Calculated properties

Compound  Case  Method  Remark  Segregation energy from a substitutional site in bulk Mo (negative if bound) [eV]
Mn at the Σ19 (116)[1-10] symmetric tilt grain boundary in bcc Mo  most stable interstitial site, one solute atom per 0.61 nm²  r²SCAN  this method missed its lab check  0.04